Calculated properties

Al in place of one Ni atom 2.0 Å below the ferromagnetic Ni(111) surface by r2SCAN+rVV10 on rescaled rev-vdW-DF2 geometries (remark: the same calculation in rev-vdW-DF2 missed its lab check on pure metals) => ΔE for host + Al(s) → host with Al replacing one Ni + Ni(s, ferromagnetic) -1.54 eV, segregation energy ΔE_seg referenced to a like site 4.0 Å beneath the surface (negative values favour this site) -0.10 eV
Al in place of one Ru atom 0.3 Å below the Ru(10-11) surface by r2SCAN+rVV10 on rescaled rev-vdW-DF2 geometries (remark: the same calculation in rev-vdW-DF2 missed its lab check on pure metals) => E_f(Al_Ru) with respect to solid Al and Ru -1.66 eV, segregation energy ΔE_seg referenced to a like site 4.4 Å beneath the surface (negative values favour this site) -0.95 eV
Ru substituting for one Si atom at a depth of 4.5 Å in Mo/Si-terminated tetragonal MoSi2(110) by r2SCAN+rVV10 on rescaled rev-vdW-DF2 geometries (remark: the same calculation in rev-vdW-DF2 missed its lab check on pure metals) => E_f(Ru_Si) with respect to solid Ru and Si 3.46 eV
Al_Rh in the first atomic plane of stepped Rh(211) by r2SCAN+rVV10 on rescaled rev-vdW-DF2 geometries (remark: the same calculation in rev-vdW-DF2 missed its lab check on pure metals; the slab may have a lower magnetic state) => E_f(Al_Rh) with respect to solid Al and Rh -2.38 eV, segregation energy ΔE_seg referenced to a like site 4.5 Å beneath the surface (negative values favour this site) -0.63 eV